Ba$_{2}$BiSbO$_{6}$(10$\bar{1}$4) [R$\bar{3}$] with a SrBi$_{2}$O$_{4}$(100) [C2/m] overlayer
functional: r²SCAN+rVV10
work of separation: 0.479 J/m²
shortest distance across: 2.85 Å
interface dipole: -0.597 eV

YSi$_{2}$(10$\bar{1}$0) [P6/mmm] with a MnPt(001) [P4/mmm] overlayer
functional: r²SCAN+rVV10
work of separation: 4.78 J/m²
shortest distance across: 2.39 Å
contact potential: 0.593 eV

Nb$_{5}$Si$_{3}$(110) [I4/mcm] with a Ca(111) [Fm$\bar{3}$m] overlayer
functional: r²SCAN+rVV10
work of separation: 2.30 J/m²
shortest distance across: 2.80 Å
contact potential: -1.76 eV

WSe$_{2}$(0001) [P6$_{3}$/mmc] with a ZrOS(100) [P2$_{1}$3] overlayer, fit 2
functional: r²SCAN+rVV10
work of separation: 0.612 J/m²
shortest distance across: 2.87 Å
interface dipole: 0.0474 eV

P-62m Pd2Ge(10-10) on P41212 Ti5Si4(101)
functional: r²SCAN+rVV10
work of separation: 3.62 J/m²
shortest distance across: 2.30 Å
contact potential: 0.203 eV

I4/mmm SnF4(001) on F-43m InP(110), fit 2
functional: r²SCAN+rVV10
work of separation: 0.408 J/m²
shortest distance across: 2.33 Å
interface dipole: 1.59 eV

InGaSb$_{2}$(100) [P$\bar{4}$m2] [zincblende (110)] with an AgInSe$_{2}$(101) [I$\bar{4}$2d] overlayer
functional: r²SCAN+rVV10
work of separation: 0.608 J/m²
shortest distance across: 2.62 Å
interface dipole: 0.612 eV

P-31c Ti6O(10-10) on I4/m Ti5Se4(100)
functional: r²SCAN+rVV10
work of separation: 2.16 J/m²
shortest distance across: 2.12 Å
contact potential: -0.162 eV

YPt$_{2}$(111) [Fd$\bar{3}$m] with a Pt(100) [Fm$\bar{3}$m] overlayer, fit 4
functional: r²SCAN+rVV10
work of separation: 4.88 J/m²
shortest distance across: 2.62 Å
contact potential: 2.04 eV

Be$_{2}$C(111) [Fm$\bar{3}$m] with a ZrMo$_{2}$(111) [Fd$\bar{3}$m] overlayer
functional: r²SCAN+rVV10
remark: this method failed a lab check: work of separation
work of separation: 3.01 J/m²

Bi$_{2}$SiO$_{5}$(100) [Cmc2$_{1}$] with a ZnSe(110) [F$\bar{4}$3m] overlayer, fit 2
functional: r²SCAN+rVV10
work of separation: 0.682 J/m²
shortest distance across: 1.93 Å
interface dipole: 0.429 eV

HfSe$_{2}$(0001) [P$\bar{3}$m1] with an YNiSb(100) [F$\bar{4}$3m] overlayer
functional: r²SCAN+rVV10
work of separation: 0.975 J/m²
shortest distance across: 2.28 Å
interface dipole: -1.32 eV

Bi$_{2}$Se$_{3}$O$_{10}$(100) [C2/c] with a Sb$_{2}$Te$_{2}$Se(0001) [R$\bar{3}$m] overlayer
functional: r²SCAN+rVV10
work of separation: 0.165 J/m²
shortest distance across: 3.31 Å
interface dipole: -0.0503 eV

Fm-3m Co2MnSi(111) on P63/mmc Ti2AlC(0001)
functional: r²SCAN+rVV10
work of separation: 4.66 J/m²
shortest distance across: 2.35 Å
contact potential: -0.179 eV

KTaO$_{3}$(110) [Pm$\bar{3}$m] with an InGaO$_{3}$(11$\bar{2}$0) [P6$_{3}$/mmc] overlayer
functional: r²SCAN+rVV10
work of separation: 1.34 J/m²
shortest distance across: 1.90 Å
interface dipole: -0.913 eV

InAs(110) [F$\bar{4}$3m] with a GeS(100) [Pnma] overlayer
functional: r²SCAN+rVV10
work of separation: 0.326 J/m²
shortest distance across: 3.12 Å
interface dipole: 0.0385 eV

P4/nmm PrOBr(001) on Pm-3m BaSnO3(100)
functional: r²SCAN+rVV10
work of separation: 0.457 J/m²
shortest distance across: 2.90 Å
interface dipole: -1.12 eV

Ti$_{9}$Se$_{2}$(010) [Pbam] with a Nb$_{4}$O$_{5}$(100) [P4$_{2}$/nmc] overlayer
functional: r²SCAN+rVV10
work of separation: 2.71 J/m²
shortest distance across: 1.88 Å
contact potential: 0.0517 eV

Imma SiB3(010) on Fm-3m Xe(110)
functional: r²SCAN+rVV10
work of separation: 0.128 J/m²
shortest distance across: 3.73 Å
interface dipole: 0.266 eV

P-31m SrSb2O6(10-12) on Pnna GeAsSe(001), fit 2
functional: r²SCAN+rVV10
work of separation: 0.327 J/m²
shortest distance across: 2.71 Å
interface dipole: 0.828 eV

Pm-3m LaCd(110) on Pmc21 ScAlN2(110) [wurtzite (10-10)]
functional: r²SCAN+rVV10
remark: this method failed a lab check: work of separation
work of separation: 1.79 J/m²

TiGa$_{3}$(112) [I4/mmm] with an In(001) [I4/mmm] overlayer
functional: r²SCAN+rVV10
work of separation: 1.41 J/m²
shortest distance across: 2.82 Å
contact potential: -0.154 eV

AlInP$_{2}$(100) [P$\bar{4}$m2] [zincblende (110)] with a V$_{2}$GaC(0001) [P6$_{3}$/mmc] overlayer
functional: r²SCAN+rVV10
remark: this method failed a lab check: work of separation
work of separation: 3.02 J/m²

Au(111) deposited on orthorhombic perovskite-structured YAlO$_{3}$(100)
functional: r²SCAN+rVV10
remark: this method failed a lab check: a work of adhesion's change between two substrates
work of separation: 0.980 J/m²
work of adhesion (at most twice the metal's surface energy): 0.976 J/m²
contact angle: 102 degrees

R3m RbIO3(11-20) on P63/mmc MoSe2(0001)
functional: r²SCAN+rVV10
work of separation: 0.254 J/m²
shortest distance across: 2.92 Å
interface dipole: 0.0586 eV

Fm-3m Ag(100) on P4/nmm CaHBr(001)
functional: r²SCAN+rVV10
remark: this method failed a lab check: work of separation
work of separation: 0.350 J/m²

FeSe$_{2}$(101) [Pnnm] with a BaZrN$_{2}$(001) [P4/nmm] overlayer
functional: r²SCAN+rVV10
work of separation: 0.620 J/m²
shortest distance across: 3.36 Å
interface dipole: -2.12 eV

TaIrTe$_{4}$(001) [Pmn2$_{1}$] with a MoB$_{2}$(10$\bar{1}$4) [R$\bar{3}$m] overlayer
functional: r²SCAN+rVV10
work of separation: 0.818 J/m²
shortest distance across: 2.70 Å
contact potential: 0.209 eV

HfO$_{2}$(101) [P4$_{2}$/nmc] with a Rb$_{2}$TeCl$_{6}$(111) [Fm$\bar{3}$m] overlayer
functional: r²SCAN+rVV10
work of separation: 0.466 J/m²
shortest distance across: 2.76 Å
interface dipole: -1.43 eV

BaSrTi$_{2}$O$_{6}$(110) [I4mm] [perovskite (100)] with an InP(110) [F$\bar{4}$3m] overlayer
functional: r²SCAN+rVV10
work of separation: 0.746 J/m²
shortest distance across: 2.23 Å
interface dipole: 0.179 eV

PtGe$_{2}$(110) [Pnnm] with an In(101) [I4/mmm] overlayer, fit 2
functional: r²SCAN+rVV10
work of separation: 1.23 J/m²
shortest distance across: 2.72 Å
contact potential: -0.505 eV

CaGe$_{2}$O$_{5}$(10$\bar{1}$) [P$\bar{1}$] with a Cu(100) [Fm$\bar{3}$m] overlayer
functional: r²SCAN+rVV10
remark: this method failed a lab check: work of separation
work of separation: 1.66 J/m²